crystal, space group, system, functional, remark, result, experimental value
m-hafnium oxide, -, "Cu_Hf, charge +1, spin 1, about C1 symmetry, nucleus: Hf with 7 O at 2.06 to 2.17 Å, 4.44 Å from the atom with the most spin", PBEsol on HSE06 geometries, "hardly checked against measurements for such a metal; a lower, rearranged state exists; the ground state is unsure; the isotropic part lacks core polarization", isotropic component of the ¹⁷⁷Hf hyperfine tensor -9.96 MHz; axial hyperfine constant b of hafnium-177 with A∥ = a + 2b 0.18 MHz, -
gas-phase reaction RuCp(SiH3)(CO)2 → Ru(SiH3)(CO)2 + Cp, -, -, PBE0-D3(BJ), not checked against measurements, bond strength as the dissociation enthalpy at T = 298 K 448.1 kJ/mol; ΔS_rxn at 298 K and 1 bar 225 J/(mol K), -
gaseous W(OMe), -, name: methoxotungsten, CCSD(T)//ωB97X-D3(BJ), not checked against measurements, vertical detachment energy (VDE) of the anion 1.19 eV, -
amorphous TiO2 with 4.1 OH per nm², -, "MoO2Cl2 adsorbed on a full inhibitor layer of (dimethylamino)trimethylsilane (bound by SiMe3(NMe2) + H* → SiC3H9* + C2H7N; 3.4 per nm²), 1.46 nm² cell", rev-vdW-DF2//r²SCAN+rVV10, not checked against measurements; one patch of a glass that a learned potential made, molecular adsorption energy (negative if bound) -0.41 eV, -
clean AlAs(110), -, "reaction N (adatom) + As (top layer) → N (top layer) + As (adatom) (an adatom's exchange into the top layer), 1.36 nm² cell", r²SCAN+rVV10, -, E_ZPE(TS) − E_ZPE(initial state) -0.02 eV; ZPE correction to the reaction energy 0.02 eV, -
dipolar dissociation (DD) channel e⁻ + Sc(SH)2 → [SH]⁻ + [Sc(SH)]⁺ + e⁻ (gas phase), -, -, ωB97M-V//ωB97X-D3(BJ), not checked against measurements, thermochemical threshold at 0 K 7.80 eV, -
SiF(CH3)3* → SiF(CH3)2* + CH3* on Ru(0001), -, -, optB88-vdW//rev-vdW-DF2, the same calculation in rev-vdW-DF2 missed its lab check, barrier height from the adsorbed reactant to the transition state 1.09 eV; ETS − E(gas-phase reactant) 0.51 eV, -
tetragonal zirconia, -, Co_i, r²SCAN with HSE06 band edges, a lower state may be missing; a further charge may be stable; the carriers may be the host's own; a charge may not be stable, highest stable defect charge state 7 e, -
amorphous Ta2O5 with 4.7 OH per nm², -, "reaction O-H* + Hf(NMe2)4 → O-Hf(NMe2)3* + HNMe2 (Hf(NMe2)4 = tetrakis(dimethylamido)hafnium) at a full inhibitor layer of trimethoxy(propyl)silane (bound by Si(nPr)(OMe)3 + H* → SiC5H13O2* + CH4O; 1.6 per nm²), less one molecule per cell,, 1.27 nm² cell", ωB97M-V//r²SCAN+rVV10, not checked against measurements; a higher saddle may lie on the way; an unconfirmed saddle; one patch of a glass that a learned potential made; the slab has a lower form, TS energy relative to separated reactants -1.37 eV, -
SiF3CH3 on the (111) surface of iridium, -, -, optB88-vdW//rev-vdW-DF2, the same calculation in rev-vdW-DF2 missed its lab check on binding energies, Gibbs free energy change on adsorption (harmonic) at 200 °C and 10 Pa 0.73 eV; Gibbs free energy change on adsorption (harmonic) at 300 °C and 10 Pa 0.95 eV; Gibbs free energy change on adsorption (harmonic) at 400 °C and 10 Pa 1.17 eV, -
coincidence interface of Si-terminated CoSi2(111) with two sheets of graphene, -, "3:7 surface unit cell match, twist angle 10.9°, graphene strain 0.1% and 0.1%", r²SCAN+rVV10, an idealized interface, d_min(Co-C) across the interface 4.15 Å; d_min(Si-C) across the interface 3.40 Å, -
an O vacancy near the interface of nitrided SiO2 on the polar faces of 4H-SiC, -, "3.4 Å into the amorphous SiO2 from interface 2, the C face, (000-1), of 4H-SiC against nitrided SiO2, at a site bonded to 2 Si", DFT-HSE06, one site in one model, net spin magnetic moment in charge state 0 0.00 Bohr magnetons; shortest Si–Si internuclear distance across the vacancy with defect charge q = 0 2.36 Å, -
clean tungsten (110) surface, -, "reaction [C2H5S]* + MoCl5 → Cl* + [C2H5S]MoCl4 at a full inhibitor layer of ethanethiol (bound by EtSH → C2H5S* + ½ H2; 6.1 per nm²), supercell area of 1.48 nm²", rev-vdW-DF2//r²SCAN+rVV10, not checked against measurements, "TS energy relative to separated reactants 0.81 eV; energy of the adsorbed products relative to the separated reactants 0.64 eV; reaction energy including product desorption, relative to the separated reactants 1.26 eV", -
the aqueous equilibrium [Co(H2O)6]²⁺ + C2O4²⁻ ⇌ [Co(C2O4)(H2O)4] + 2 H2O, -, "ligand, in any protonation state: oxalate", PBE0-D3(BJ)/SMD//B3LYP-D4 with no outer waters, the same calculation in ωB97M-V/SMD missed its lab check; the method's mean absolute error on like measurements is 8.8 log units, log10 K_assoc at T = 25 °C 14.3, -
the aqueous cleavage of the Si-N bond of Si(NH2)3-NHSiH3 (a cluster model of silicon nitride) by water, -, "3 further explicit waters, in pure water, associative path", LC-ωPBE-D3(BJ)/SMD//B3LYP-D4, this method missed its lab check, "relative Gibbs energy of TS4 (Si-N bond breaking, 25 °C, separated reactants set to zero) 20.7 kJ/mol; Gibbs free energy of the product complex relative to the separated reactants at 25 °C -43.3 kJ/mol", -
oxygen vacancy (V_O) close to the interface between amorphous HfO2 and amorphous In3GaZn2O8, -, "6.3 Å into the amorphous In3GaZn2O8 from interface 2, total charge +2, reaction: H in the O vacancy + H on a nearby anion → the vacancy + H2", DFT-HSE06, one path at one site in one model; an end point may not be fully relaxed; not checked against measurements, Ea (forward) 1.50 eV, -
"H atom transfer from adsorbed AlH(CH3)2Br to the Al-terminated Al3Ti(110) surface, leaving Al(CH3)2Br*", -, -, optB88-vdW//rev-vdW-DF2, the same calculation in rev-vdW-DF2 missed its lab check; the top lies below the separated reactants or products, barrier height from the adsorbed reactant to the transition state 0.09 eV, -
monoclinic IGZO (InGaZnO4), P2/m, "Hg_Ga, no cation disorder, net spin moment per supercell 0 μB in charge state +1 and 1 μB in charge state 0", DFT-HSE06, such energies were too low in their lab check, "Eem^vert (e⁻ capture, initial q = +1) 1.79 eV; vertical optical ionization energy, hole to the valence band, initial charge state +1 1.23 eV", -
4H-silicon carbide, -, "Ca_Si, 4H phase, silicon k position, q = -2, 1×10²⁶ defects/m³, orientation-averaged, no scattering by free electrons or holes", PBEsol (partly with r²SCAN force constants) + T-matrix and Boltzmann transport, "the same calculation in r2SCAN missed its lab check on dopants that give free carriers; the defect's scattering is probably a little low; from a small supercell, whose images affect the defect strongly", "lattice thermal conductivity suppression (1 − κL/κL,0) at 300 K 59 %; extra thermal resistivity at T = 300 K 3.4 m K/kW", -
N_O defect in a-In-Ga-Zn-O with a cation ratio of In:Ga:Zn = 3:1:2, -, "charge 0, with N bonded to Ga at 1.90 Å, Zn at 2.05 Å, In at 2.10 Å, In at 2.20 Å", DFT-r2SCAN, a learned potential made the glass, net Bader charge of that nitrogen atom -1.25 e, -
"Ce-doped t-ZrO2 (P42/nmc, 3.12% Ce on cation sites)", -, "no applied stress, one SQS realization with cell contents Zr31CeO64", DFT-PBEsol, the same calculation in r2SCAN+rVV10 missed its lab check, relative energy (polar Pca2_1 phase = 0) 19.7 meV per formula unit, -
gas-phase reaction SnEt4 + H2S → SnEt3(SH) + C2H6, -, -, ωB97M-V//PBE0-D3(BJ), not checked against measurements; the barrier from the reactants' complex may be much higher, "single-step enthalpy barrier at 298 K from separated reactants 137.7 kJ/mol; ΔG‡ (298 K, 1 bar), one step, relative to separated reactants 183 kJ/mol; ΔG‡ (500 K, 1 bar), one step, relative to separated reactants 213 kJ/mol; ΔG‡ (700 K, 1 bar), one step, relative to separated reactants 243 kJ/mol", -
Rh(cyclo[CH2CHCHCHCHCH])/Rh(211), -, -, rev-vdW-DF2, -, shortest rhodium-rhodium bond from adsorbate to surface 2.55 Å; shortest C–Rh bond length between adsorbate and surface 2.16 Å; Rh-C bond length of the adsorbed species 2.11 Å; length of the longest C-C bond within the adsorbed species 1.51 Å, -
amorphous In-Ga-Zn oxide (In:Ga:Zn = 1:3:6), -, "Ga atom (neighbours O at 1.79, 1.84 and 1.87 Å; nearest metal Ga at 2.62 Å; 2.55 Å from the defect) with the most spin in its sphere at an O vacancy (charge +1; the missing O was bonded to 1 Ga and 3 Zn; nearest metals Zn at 2.1 Å, Zn at 2.2 Å, Zn at 2.5 Å, Ga at 2.5 Å and Ga at 3.1 Å)", HSE06 on r²SCAN geometries, a learned potential made the glass; this form is never the stable one in HSE06, spin-up minus spin-down s-electron count in the atomic PAW sphere 0.057 electrons; p-projected spin density integrated over the atomic PAW sphere 0.109 electrons; l = 2 spin population in the atom's PAW augmentation sphere 0.021 electrons, -
amorphous Si3N4 bearing 4.3 NH2 groups and 4.3 NH groups per square nanometer, -, "surface N atom (bonded to 3 Si; 3.7 Å below the adsorbate-free surface's top heavy atom) beside intact adsorbed Zr(NMe2)4, surface coverage 0.86 nm⁻²", r²SCAN ΔSCF on r²SCAN+rVV10 geometries, "its lab check passed, but had no case like this; one small patch, and a learned potential made the glass; the surface is metastable, as it has a lower form; partly dissociated, with a bond stretched by over 18%; a bond of the surface opens", "N 1s binding energy (referenced to the vacuum level of the adsorbate-free surface, calibrated to one measured line) 401.23 eV; N 1s core-level shift with respect to the substrate line 0.21 eV; initial-state part of BE(N 1s) − BE(substrate N 1s) 0.46 eV; N 1s final-state shift vs. the substrate line -0.25 eV", -
gaseous Ga(tBu), -, name: (tert-butyl)gallium, binary-encounter-Bethe (BEB) theory on Hartree-Fock orbitals with an ωB97M-V threshold, not checked against measurements, σ_max (total electron-impact ionization) 14.5 Å²; electron ionization (EI) cross-section peak energy 70 eV, -
decomposition of surface-bound RuO3(OH) to RuO3* and OH* on Ru/Si-terminated CsCl-type RuSi (110), -, -, RPBE//rev-vdW-DF2, "the surface itself rearranges; only an estimate, as no saddle converged; a reactant or product has no intact minimum", barrier height from the adsorbed reactant to the transition state 0.89 eV, -
gas-phase reaction SnH3(OH) → SnH3 + OH, -, -, a collision-limit estimate on ωB97M-V//PBE0-D3(BJ), not checked against measurements, log10 of an upper bound on the high-pressure rate constant in s⁻¹ at 200 °C -24.3; log10 of an upper bound on the high-pressure rate constant in s⁻¹ at 300 °C -17.1; log10 of an upper bound on the high-pressure rate constant in s⁻¹ at 400 °C -12.1, -
hexagonal titanium diboride (TiB2), P6/mmm, -, PBEsol on r²SCAN geometries, -, formation energy per atom -1.1 eV/atom, "formation enthalpy = -1.11 eV/atom (298 K, recommended from two calorimetric studies)"
otherwise H-covered Si(001)-2×1, -, "reaction Ge2H6(g) → Ge2H5* + H* (dissociative adsorption) at the two atoms of one dimer (bare Si and bare Si), 2.36 nm² cell", transition-state theory on RPBE//r²SCAN+rVV10, r2SCAN+rVV10 missed its lab check on barriers, "log₁₀ of the rate of crossing the barrier from the gas, per free site, in s⁻¹, at p = 1 Torr and T = 400 °C -1.5; log₁₀ of the rate of crossing the barrier from the gas, per free site, in s⁻¹, at p = 1 Torr and T = 600 °C -0.8; log₁₀ of the rate of crossing the barrier from the gas, per free site, in s⁻¹, at p = 1 Torr and T = 800 °C -0.3; log₁₀ of the rate of crossing the barrier from the gas, per free site, in s⁻¹, at p = 1 Torr and T = 1000 °C 0.1", -
adlayer of RhCp on Si-terminated MnP-type RhSi(011) (axes b < a < c), -, A = 1.58 nm², RPBE//rev-vdW-DF2, not checked against measurements; the surface itself rearranges, "adsorbate formation energy averaged over the layer, 4.4 nm⁻², with chemical potentials set by Rh(s), CH4(g) and H2(g) 6.72 eV", -
I2-type stacking fault in the (0001) plane of random substitutional hcp Ru0.917Al0.083, -, without solute segregation, RPBE on r²SCAN geometries, the same calculation in r2SCAN missed its lab check, fault energy 392 mJ/m², -